DFT results

compound & functional & d_min(O–Ru), adsorbate O to surface Ru [Å] & d_min(C–Ru), adsorbate C to surface Ru [Å] & largest O-C bond length inside the adsorbate [Å] & oxygen–hydrogen bond length in the adsorbate [Å] \\
\hline
COOH* on Ru(0001) & rev-vdW-DF2 & 2.14 & 2.04 & 1.34 & 0.98 \\